OH-terminated amorphous SiO2 (4.1 OH nm⁻²), tricarbonyl(2,3-dimethylbutadiene)ruthenium adsorbed on a full inhibitor layer of trimethoxy(propyl)silane (bound by Si(nPr)(OMe)3 + H* → SiC5H13O2* + CH4O; 2.8 per nm²), less one molecule per cell,, lateral cell area: 1.45 nm² / HSE06-D3(BJ)//r2SCAN+rVV10 (remark: not checked against measurements; one patch of a glass that a learned potential made; the slab has a lower form) / ΔE_ads for the molecularly adsorbed state (negative = stable): -0.93 eV